Compound & Space group & Theory & Depairing current density J$_d$ of the defect-free crystal [MA/cm²] \\
\hline
BaLaSn & I4/mmm & derived from Eliashberg theory (on r²SCAN's linear response, with PBEsol's spin-orbit correction) & 2.58 \\
In4SbTe3 & I4/mmm & derived from Eliashberg theory (on r²SCAN's linear response, with PBEsol's spin-orbit correction) & 5.2 \\
HfZr & P$\bar{6}$m2 & derived from Eliashberg theory (on r²SCAN's linear response, with PBEsol's spin-orbit correction) & 4.38 \\
tetragonal tin monophosphide & - & derived from Eliashberg theory (on r²SCAN's linear response, with PBEsol's spin-orbit correction) & 1.18 \\